Simulation summary

Se in the Cu matrix (T = 400 K) was studied in DFT-r2SCAN, where its Gibbs free energy of grain boundary segregation equals -0.884 eV, its E$_{seg}$ at the most stable site equals -1.11 eV and its volume change per dissolved impurity atom equals 7.65 Å3.
Within r2SCAN+rVV10, In(101) on LaAlO$_3$(10$\bar{1}$0) is found to have a separation between the metal and substrate slabs of 2.21 Å.
TiN(001) on SrF$_2$(111) was studied in r2SCAN+rVV10 (remark: this method failed a lab check: a work of adhesion's change between two substrates), where its work of separation equals 0.480 J/m^2, its W$_{adh}$ (upper limit 2 × metal surface energy) equals 0.482 J/m^2 and its wetting angle θ equals 137 °.
Within r2SCAN+rVV10 with HSE06 band edges, LaOBr(001)/GaAs(100), fit 2 is found to have a VBO (film relative to the substrate) of -2.90 eV and a CBO (film relative to the substrate) of 0.819 eV.
La3InTe2 in Immm was studied in r2SCAN+rVV10, where its magnetic moment per atom equals 0.00 μ_B/atom.
Within r2SCAN+rVV10, the Yb(110)/CdZnTe$_2$(100) [zincblende (110)] interface (remark: this method failed a lab check: work of separation) is found to have a work of separation of 1.97 J/m^2.
Within r2SCAN+rVV10 with HSE06 band edges, SnWO$_4$(010)/Ta$_3$N$_5$(110) is found to have a VBO (film relative to the substrate) of 0.377 eV and a CBO (film relative to the substrate) of -0.0798 eV.
Within r2SCAN+rVV10, the Ni$_3$P(101)/Cu(111) interface, fit 2 is found to have a work of separation of 3.22 J/m^2, a shortest interatomic distance across the interface of 2.25 Å and a contact potential difference Φ(film) − Φ(substrate) of 0.104 eV.
Within r2SCAN+rVV10, the Ba$_2$Nb$_5$O$_9$(001)/InSb(100) interface (remark: this method failed a lab check: work of separation) is found to have a work of separation of 0.848 J/m^2.
Within r2SCAN+rVV10, the MgF$_2$(100)/In$_2$Ge$_2$O$_7$(110) interface is found to have a work of separation of 0.952 J/m^2, a shortest interatomic distance across the interface of 2.01 Å and an interface dipole (ID) of -0.0679 eV.
the NbSe$_2$(0001)/InP(110) interface was studied in r2SCAN+rVV10, where its shortest interatomic distance across the interface equals 2.40 Å and its interface dipole (ID) equals 0.790 eV.
Within DFT-HSE06, ZnBe3Te4 in P-43m is found to have a theoretical band-gap energy of 2.71 eV.
Within r2SCAN+rVV10, the tetragonal BaTiO$_3$(210)/Li$_2$Te(111) interface is found to have a work of separation of 0.898 J/m^2 and a shortest interatomic distance across the interface of 1.78 Å.
the SrCaSi(001)/trigonal SiO$_2$(10$\bar{1}$0) interface was studied in r2SCAN+rVV10, where its shortest interatomic distance across the interface equals 2.28 Å.
Within r2SCAN+rVV10 with HSE06 band edges, P4/nmm BaHBr(001) on F-43m InAs(110) is found to have a VBO (film relative to the substrate) of -1.31 eV and a CBO (film relative to the substrate) of 2.48 eV.
Zn4SeS3 in R3m was studied in DFT-HSE06, where its theoretical band-gap energy equals 2.72 eV.
the Ag(111)/TmNiSb(110) interface was studied in r2SCAN+rVV10 (remark: this method failed a lab check: work of separation), where its work of separation equals 1.85 J/m^2.
the WSi$_2$(110)/CaF$_2$(111) interface was studied in r2SCAN+rVV10 (remark: this method failed a lab check: work of separation), where its work of separation equals 0.464 J/m^2.
Within DFT-r2SCAN, the Fe–ZrO$_2$ interface (remark: a learned potential made the glass; this method failed a lab check: effective work function on HfO₂) is found to have an effective metal work function of 4.28 eV.
Within r2SCAN+rVV10 with HSE06 band edges, orthorhombic Ag2BaSnSe4(010) with a cubic CdSe(111)A overlayer is found to have a VBO (film relative to the substrate) of -1.00 eV and a CBO (film relative to the substrate) of -0.482 eV.
a CoGe$_2$(110)/Li$_3$N(11$\bar{2}$0) Schottky contact, fit 2 was studied in r2SCAN+rVV10 with HSE06 band edges (remark: this method failed a lab check: a barrier's change between two metals on one substrate), where its n-SBH equals 0.647 eV and its p-SBH equals 1.36 eV.
Within r2SCAN+rVV10 with HSE06 band edges, a bcc W(100)/MgSe$_2$(100) Schottky contact (remark: this method failed a lab check: a barrier's change between two metals on one substrate) is found to have an n-SBH of 0.728 eV and a p-SBH of 1.94 eV.
the CaPtF$_6$(01$\bar{1}$2)/Nb$_2$O$_5$(100) interface was studied in r2SCAN+rVV10, where its work of separation equals 0.911 J/m^2, its shortest interatomic distance across the interface equals 2.21 Å and its interface dipole (ID) equals 0.541 eV.
the ZnO/CdZnO (Cd content 25%) interface grown on Cd$_{0.25}$Zn$_{0.75}$O(10$\bar{1}$0) was studied in HSE06 + SOC (remark: this method failed a lab check: barrier for holes), where its VBO (first layer relative to the second layer) equals -0.0319 eV.